Simulation summary

1. alpha-Bi₂Se₃: r2SCAN + spin-orbit coupling (remark: The undoped crystal's own electrons and holes change the coefficient by 10 μV/K or more up to 10¹⁸ per cm³ at 300 K, up to 10¹⁹ at 600 K and up to 10²⁰ at 900 K, and the second set's often at heavier doping and lower temperature too. Those values, of which some even have their sign reversed, hang on the gap, and on giving electrons and holes the same relaxation time. r2SCAN usually makes a gap too narrow. HSE06 gives these bands a gap of 0.09 eV) S_a (undoped, 600 K) -56 uV/K, S_a (undoped, 900 K) -47 uV/K, intrinsic Seebeck coefficient along the c axis at 300 K 17 uV/K, intrinsic Seebeck coefficient along the c axis at 600 K 138 uV/K
2. Ta3N5 (space group Cmcm), interstitial Ta, in equilibrium with the phases into which the crystal would decompose: r2SCAN with HSE06 band edges formation energy for E_F in the middle of the band gap -1.54 eV
3. amorphous Si3N4, interstitial C, mean over sites: HSE06 (remark: this method missed its lab check in oxides; a learned potential made the glass; only 3 of 6 sites gave a value) vertical CTL (+1 → +2) vs. VBM -0.15 eV, vertical (Franck–Condon) +1 → +2 transition level below the CBM 4.51 eV, vertical CTL (0 → -1) vs. VBM 3.94 eV, vertical (Franck–Condon) 0 → -1 transition level below the CBM 0.26 eV, vertical CTL (-1 → 0) vs. VBM 1.40 eV, vertical (Franck–Condon) -1 → 0 transition level below the CBM 2.78 eV
4. tetragonal MoZnSr₂O₆, V_{Mo}: r2SCAN with HSE06 band edges number of unpaired electrons in the +2 charge state 2
5. SnCaSr (space group #62), Srᵢ, in the growth that favours it most: r2SCAN with HSE06 band edges (remark: further charges may be stable) formation energy E_f of the defect with charge +2 for a Fermi level at the top of the valence band 1.33 eV, formation energy E_f of the defect with charge +1 for a Fermi level at the top of the valence band 1.98 eV
6. Ag₂Ca₂Ba (space group #139): r2SCAN density of states at the Fermi level 0.50 per eV per atom, Sommerfeld parameter γ from the bare DOS at E_F 5.85 mJ/(mol K²)
7. Au₂AgIrBa₈ (space group #10): r2SCAN electric field gradient V_zz at Au 6.89 ×10²¹ V/m², EFG asymmetry parameter η at the Au site 0.43, magnitude of the Au quadrupole coupling constant 91.1 MHz, highest zero-field quadrupole resonance frequency of the Au nuclei 46.9 MHz
8. RbInBr6 (space group P1): r2SCAN+rVV10 shifted to the HSE06 gap Abbe number 8.1
9. ZrCl₃ (space group #193): r2SCAN+D3 spin contribution to the Zr magnetic moment 0.10 μB
10. CaCu5-type YFe5 (space group P6/mmm): r2SCAN + spin-orbit coupling magnetic anisotropy energy density -0.41 MJ/m³, anisotropy energy E_ani -0.046 meV per magnetic atom
11. InAs channel with an a-Al₂O₃ dielectric: r2SCAN (remark: a learned potential made the glass; this method failed its lab check) density ρ of the insulating film 3.015 g/cm3, electronic contribution to the insulator's dielectric constant 2.713
12. AuPt₆Mn (space group #123): r2SCAN electric field gradient V_zz at Au 3.07 ×10²¹ V/m², EFG asymmetry parameter η at the Au site 0.00
13. ThWO4(TeO3) (space group P21/c): r2SCAN rms vibrational amplitude of Th in the a direction at 298 K 0.060 Å, rms displacement of Th along the b axis at 298 K 0.075 Å, root-mean-square displacement of thorium along the c axis at 298 K 0.081 Å, rms vibrational amplitude of W in the a direction at 298 K 0.076 Å, rms displacement of W along the b axis at 298 K 0.065 Å, root-mean-square displacement of tungsten along the c axis at 298 K 0.063 Å
14. Zr3MnRh2 (space group Cmmm): r2SCAN + spin-orbit coupling magnetic anisotropy energy density 0.053 MJ/m³, anisotropy energy E_ani 0.035 meV per magnetic atom, μ₀H_K 0.53 T, magnetic hardness parameter √(K/(μ₀M_s²)) 1.03, theoretical (BH)_max 12 kJ/m³
15. W deposited on H-terminated diamond(001): r2SCAN γ_int 4.01 J m-2
16. Sr4MgAu (space group P21/m): r2SCAN EFG asymmetry parameter η at the Mg site 0.51, electric field gradient V_zz at Au 6.54 ×10²¹ V/m², EFG asymmetry parameter η at the Au site 0.91
17. Ir₂Nd₅ (space group #15), 193Ir Mössbauer parameters: r2SCAN ΔE_Q(Ir) 3.55 mm/s, electric field gradient V_zz at Ir 21.0 ×10²¹ V/m², EFG asymmetry parameter η at the Ir site 0.77
18. ZnCaSr (space group #129): r2SCAN density of states at the Fermi level 0.59 per eV per atom, Sommerfeld parameter γ from the bare DOS at E_F 4.14 mJ/(mol K²)
19. K₂MgC₂O₆ (space group #166), at 300 K: r2SCAN percentage contribution of four-phonon processes to the scattering of heat-carrying phonons 13, tunnelling contribution as a percentage of thermal conductivity 10
20. IrNiAcO₆ (space group #149): HSE06 largest magnitude of the magnetisation integrated over one Ir-centred atomic sphere 1.16 μB, largest magnitude of the magnetisation integrated over one Ni-centred atomic sphere 0.92 μB, largest magnitude of the magnetisation integrated over one O-centred atomic sphere 0.29 μB
21. IrFeAs₄ (space group #10): r2SCAN electric field gradient V_zz at Ir 32.4 ×10²¹ V/m², EFG asymmetry parameter η at the Ir site 0.58, magnitude of the Ir quadrupole coupling constant 640 MHz, highest zero-field quadrupole resonance frequency of the Ir nuclei 338 MHz
22. Cu₃AsSe₂S₂ (space group #42): r2SCAN 1D u_rms(Cu) at 298 K 0.124 Å, 1D u_rms(As) at 298 K 0.089 Å, 1D u_rms(Se) at 298 K 0.100 Å, 1D u_rms(S) at 298 K 0.100 Å
23. MnRb₃O₃ (space group #14): r2SCAN Θ_CW -180 K
24. CoMgP₄O₁₂ (space group #15), at 300 K: r2SCAN+U frequency at which the normalised accumulated lattice thermal conductivity for 100 nm crystallites reaches 90% 258 cm^-1
25. Y5Ir2Zn (space group I4/mcm), 193Ir Mössbauer spectrum: r2SCAN ΔE_Q(Ir) -2.39 mm/s, electric field gradient V_zz at Ir -15.4 ×10²¹ V/m², EFG asymmetry parameter η at the Ir site 0.21
26. UCr₂K₂Te₆ (space group #12): r2SCAN+rVV10 shifted to the HSE06 gap calculated energy difference ΔE (absorption onset minus band gap) 0.54 eV, threshold energy for direct absorption of 10 per micrometer 2.28 eV, α_direct at λ = 589 nm 9.2 per μm, ideal solar conversion efficiency of a 0.5 micron thick PV cell without phonon-assisted absorption 15.3 %
27. Ga₃V₂Ti₃ (space group #71): r2SCAN + spin-orbit coupling magnetic anisotropy energy density 0.059 MJ/m³, anisotropy energy E_ani 0.022 meV per magnetic atom
28. RhSnF6 (space group P-1): r2SCAN shifted to the HSE06 gap threshold energy for direct absorption of 10 per micrometer 5.73 eV
29. Sn₂Bi₂Te₅ (space group #164), mobile holes (h⁺): HSE06 + spin-orbit coupling maximum PF/τ at 900 K 66 ×10¹⁰ W/(m K² s)
30. MgO (space group #194), conduction electrons: HSE06 + spin-orbit coupling Seebeck coefficient (1e+18 cm⁻³ doping, 300 K) -379 uV/K, Seebeck coefficient (1e+19 cm⁻³ doping, 300 K) -192 uV/K, Seebeck coefficient (1e+20 cm⁻³ doping, 300 K) -61 uV/K
31. In0.25Al0.75N/AlN on GaN(0001): HSE06 + spin-orbit coupling (remark: this method failed a lab check: barrier for holes) E_v(first layer) - E_v(second layer) 0.179 eV
32. InHgS (space group #12): r2SCAN+rVV10 electric field gradient V_zz at Hg -5.42 ×10²¹ V/m², EFG asymmetry parameter η at the Hg site 0.15, magnitude of the Hg quadrupole coupling constant 50.7 MHz, highest zero-field quadrupole resonance frequency of the Hg nuclei 25.4 MHz